First-principles data

Within GGA-PBEsol, ordered Mg$_{0.25}$Cd$_{0.5}$Zn$_{0.25}$S in P-42m (cell parameters taken from MgCd$_2$ZnSe$_4$) is found to have a compression modulus of 33 GPa.
CaOF in C2/m was studied in HSEsol+SOC, where its compression modulus equals 97 GPa.
Within GGA-PBEsol, GdAu2Mg in Fm-3m (on the lattice of GdAu2Li) is found to have a compression modulus of 105 GPa.
Within PET-OMat-S (machine-learned potential), Pd$_2$SnSb in Amm2 is found to have a compression modulus of 98 GPa.
Pb6S5 in C2/m was studied in PET-OMat-S (machine-learned potential), where its compression modulus equals 37 GPa.
Al4NP2As in Pm (on the lattice of Ga4NP2As) was studied in GFN1-xTB (tight binding), where its compression modulus equals 52 GPa.
Within PET-OMat-S (machine-learned potential), Ti2IrPtCu2Al2 in P-4m2 is found to have a compression modulus of 167 GPa.
Within PET-MAD-S 1.6 (machine-learned potential), YGe$_3$ in Cmcm is found to have a compression modulus of 77 GPa.
When Cu (Fm-3m) is measured, the bulk modulus is 137 GPa (fcc, 298 K). fcc Cu was studied in GFN1-xTB (tight binding), where its compression modulus equals 72 GPa.
Within r²SCAN, YbBi$_2$O$_4$I in P4/mmm is found to have a compression modulus of 48 GPa.
NbRu5RhAl5 in I-4m2 was studied in SevenNet-l3i5 (machine-learned potential), where its compression modulus equals 207 GPa.
Within GGA-PBEsol, ScLaAl$_2$O$_6$ in P-3m1 is found to have a compression modulus of 177 GPa.